{"compound": "MoSeTe", "space_group": "R3m", "method": "rev-vdW-DF2", "elastic constant C13 [GPa]": 14.84, "elastic constant C33 [GPa]": 42.68, "elastic constant C44 [GPa]": 16.81, "Poisson's ratio νH in the Hill approximation": 0.217}
{"compound": "Ga1 Pd1 V1", "space_group": "No. 189", "method": "PBEsol", "elastic constant C13 [GPa]": 120.2, "elastic constant C33 [GPa]": 258.2, "elastic constant C44 [GPa]": 57.51, "max. atomic spin moment ms [Bohr magnetons]": 0.168, "Poisson's ratio νH in the Hill approximation": 0.353, "isotropic aggregate VP [km/s]": 5.364}